Calculated properties

With TPSS, we obtain for InGaAl4N3P3 (Cm) (remark: doubtful: it includes the strain energy of another functional's geometry) an energy of mixing ΔE_mix (reference states: Ga2Al4N3P3 and In2Al4N3P3, both in space group Cm) of -2.986 meV atom⁻¹.